First-principles data

* ScAlO₃ (scandium aluminum oxide) (R3c, no. 161): PW91 calculated band-gap energy 4.7 eV
* GeSb₂Se₂Te₂, two-dimensional structure: r²SCAN (remark: doubtful) electron affinity (EA) 3.9 eV